Ca2TiIr3 intermetallic (P63/mmc), substitutional tantalum on the titanium site, 1 in 6 by PET-OMat-S (machine-learned potential) -> substitution energy E_sub 0.41 eV
Ra2ScWO6 (radium scandium tungsten oxide) (Fm-3m), neutral tungsten-on-scandium antisite defect, 40-atom cell by DFT-HSE06 -> D(E) averaged from about 0.4 eV below to about 0.4 eV above E_F 0.225 states/eV per atom
K4CuAgSb2 (potassium copper silver antimonide) (C2/m) by DFT-HSE06 -> average distance from Ag to its 2 nearest neighbors 2.694 angstrom, average distance from Cu to its 2 nearest neighbors 2.532 angstrom
ZnSiO3 (zinc metasilicate) (Ibam), substitutional nickel on the silicon site, 1 in 8 by DSH (remark: doubtful) -> theoretical largest gap near E_F 3.569 eV
BaMg6Ag4 intermetallic (P-6m2), substitutional aluminum on the magnesium site (11-fold site), 1 in 18 by DFT-r2SCAN -> lattice parameter a 7.967 angstrom, c-axis length 4.539 angstrom, average distance from the dopant site to its 11 nearest neighbors 3.039 angstrom, relative change in volume per atom -1.046 %
ordered W0.5Mo0.5CuAl4 (P312) by DFT-PBEsol -> D(E) averaged from about 0.4 eV below to about 0.4 eV above E_F 0.573 states/eV per atom
CoSe (cobalt monoselenide) (R3m), substitutional phosphorus on the selenium site, 1 in 15 by SOGGA (remark: doubtful: it includes the strain energy of another functional's geometry) -> substitution energy E_sub -0.21 eV
LaPd5Ag2 intermetallic (I4/mmm), (1 0 0) face, 10.4 Å film by DFT-r2SCAN -> work function φ 4.10 eV
FrTlCl3 (francium thallium chloride) (R-3), substitutional rubidium on the francium site, 1 in 6 by PBE0-1/3 (remark: doubtful) -> theoretical largest gap near E_F 3.579 eV
RbCdZrF7 (rubidium cadmium zirconium fluoride) (Cmcm), substitutional bismuth on the cadmium site, 1 in 4 by DD-RSH-CAM -> theoretical largest gap near E_F 5.019 eV, theoretical electronic gap between occupied and empty levels 4.577 eV, net magnetic moment of the simulation cell (spin only) 1 μB, largest on-site spin moment 0.246 μB
ordered InP0.6As0.4 (C2) by rSCAN (remark: doubtful: it includes the strain energy of another functional's geometry) -> E_f -0.37 eV atom⁻¹
Zr2Co3Al (P63/mmc) by PET-OMat-S (machine-learned potential) -> Hill shear modulus 70.97 GPa, Hill-averaged Young's modulus 185.6 GPa, elastic stiffness c11 293.8 GPa, elastic stiffness c12 76.73 GPa, elastic stiffness c13 102.6 GPa, elastic stiffness c33 293.4 GPa